Calculated properties

With r2SCAN+rVV10, we obtain for a surface Ni atom (bonded to 4 Si, and to Al of the adsorbate; 0.1 Å below the adsorbate-free surface's top heavy atom) beside reacted AlMe2(OiPr) (split into C4H10AlO (on Ni and Si) and CH3 (on Si)) on pristine NiSi(010) in the Pnma setting with b as the smallest lattice parameter (θ = 0.44 nm⁻²) (remark: the thin slab distorts; the surface is metastable, as it has a lower form; other products may be lower) a d_min(Ni–Si) of 2.23 Å, a maximum Ni–Si bond length of 2.34 Å and a surface–adsorbate Ni–Al bond length of 2.43 Å. With HISS, we obtain for nitrogen substituting for oxygen in amorphous indium gallium zinc oxide (In:Ga:Zn = 1:3:2) (O site, first coordination shell in the undefected structure: 2 Ga (1.82, 1.88 Å) + 1 Zn (1.94 Å)) (remark: a learned potential made the glass; not checked against measurements, and a related check on crystals missed; a single hole may be bound too weakly; one site in one model) an effective correlation energy U of 0.79 eV.